## wurtzite AlN [P63mc], Hf on Al's site next to Hf on Al's site, charge 0, spin 1, about Cs symmetry, nucleus: Al with 4 N at 1.84 to 1.90 Å, 3.19 Å from the atom with the most spin, mean of 2 alike
DD-PBE0 on HSE06 geometries results
remark: the ground state is unsure; the isotropic part lacks core polarization
isotropic ²⁷Al HFCC: 22.2 MHz
²⁷Al anisotropic hyperfine constant b (A∥ = a + 2b): 1.31 MHz